Within HSE06, a stannite copper iron tin sulfide(100) slab (10.8 Å film) (remark: not the ground state) is found to have a net moment of 0.50 μB per atom.
ScYAsSb in R3m was studied in HSE06, where its volume equals 24.8 Å³ per atom.
Within HSE12, L12 NbRu3 in Pm-3m is found to have a density of states within about 0.4 eV of the Fermi level of 0.801 states/eV per atom.
Hf(Sr) (next to 8 Ag and 4 Zn) in Sr2Ag3Zn in Fmmm (1 in 12) was studied in PBEsol, where its substitution energy equals 1.70 eV.
Fe(Ni) in NbNiB in P-62m (1 in 9) was studied in r2SCAN+rVV10, where its substitution energy equals 0.14 eV.
a Si2CGe(100) slab in Fmm2 (12.2 Å film) was studied in LDA, where its ionization potential equals 4.96 eV.
A neutral Cd vacancy in Zr5CdPb3 in P63/mcm (36-atom cell, from the pure elements) was studied in PBEsol, where its defect formation energy equals 0.87 eV.
Sn(Mg) in MgLa2CBi in P4/mmm (1 in 6) was studied in LDA (remark: doubtful: it includes the strain energy of another functional's geometry), where its substitution energy equals 0.64 eV.
Within r2SCAN+SOC, N(S) (site 3 of 3) in Ta2WS5Se in Cm (1 in 20) (remark: doubtful: it includes the strain energy of another functional's geometry) is found to have a substitution energy of 1.34 eV.
Within rev-vdW-DF2, a HfZrAg(110) slab in I4mm (9.0 Å film) (remark: doubtful: it includes the strain energy of another functional's geometry) is found to have a surface energy of 2.00 J/m².
Ag5F4Br in I4/m was studied in WC, where its energy of formation equals -0.87 eV per atom.
Va(Al)⁰ (site 1 of 2) in ordered AlTa0.5Nb0.5O4 in C2 (24-atom cell) was studied in HSE06, where its calculated widest gap near the Fermi level equals 1.827 eV, its calculated gap between filled and empty levels equals 0.609 eV, its net spin moment of the cell equals 3 μB and its largest spin moment on one atom equals 0.720 μB.